formula  space group  case  method  substitution energy [eV]
ScTi3Fe8  R3m  Mn substituting for Fe (site 1 of 4), 1 in 24  PET-OMat-S (machine-learned potential)  0.20